DFT results

* Be$_{12}$Ti (space group I4/mmm): PBE DOS within ~0.4 eV of E$_{F}$ 0.207 states/eV per atom
* TaWMo$_{2}$Se$_{8}$ (space group Pmm2), under biaxial strain of +0.75% in the (010) plane: PBE+D3(BJ) DOS within ~0.4 eV of E$_{F}$ 0.252 states/eV per atom, elastic strain energy 1.423 meV/atom, average in-plane stress (σ$_{xx}$ + σ$_{yy}$)/2 (tensile > 0) 1.602 GPa
* MoTa$_{2}$VO$_{8}$ (space group Cm), (001)-plane biaxial strain: +1%, cell clamped out of plane: revPBE DOS within ~0.4 eV of E$_{F}$ 0.300 states/eV per atom, spin polarisation of the electronic states near the Fermi level -4.05 %, highest spin magnetic moment among all atomic sites 2.043 μ_B
* Ga5BN3P3 (space group Cm): PBE DOS within ~0.4 eV of E$_{F}$ 0.048 states/eV per atom
* Ta3Nb5N8 (space group P3m1), -2.4% biaxial strain in the (0001) plane, other dimensions held: r2SCAN DOS within ~0.4 eV of E$_{F}$ 0.071 states/eV per atom, elastic strain energy 35.57 meV/atom, average in-plane stress (σ$_{xx}$ + σ$_{yy}$)/2 (tensile > 0) -22.68 GPa
* Pt$_{2}$Al$_{9}$ (space group P2$_{1}$/c), under biaxial strain of +2.25% in the (001) plane: PBEsol DOS within ~0.4 eV of E$_{F}$ 0.286 states/eV per atom, average in-plane stress (σ$_{xx}$ + σ$_{yy}$)/2 (tensile > 0) 4.448 GPa
* TiV$_{2}$NbO$_{8}$ (space group Cmmm), uniaxial strain ∥ [100]: -1%: PBE DOS within ~0.4 eV of E$_{F}$ 0.452 states/eV per atom, spin polarisation of the electronic states near the Fermi level 92.28 %, highest spin magnetic moment among all atomic sites 1.353 μ_B, elastic strain energy 1.537 meV/atom, uniaxial tensile stress (negative in compression) -4.334 GPa
* ZnBi (space group Pbca): r2SCAN DOS within ~0.4 eV of E$_{F}$ 0.090 states/eV per atom